MnHfFe4O8 (F-43m)
functional: r2SCAN
remark: not the ground state; doubtful: it includes the strain energy of another functional's geometry
energy of mixing from Fe2HfO4 and Fe2MnO4 in the Fd-3m structure: -50.72 meV/atom